Cd4(BH4)I7 (P3m1)
functional: r²SCAN+rVV10
formation enthalpy: -0.46 eV atom⁻¹

CaCoAlO4 (Pnma)
functional: DFT (r2SCAN)
formation enthalpy: -2.59 eV atom⁻¹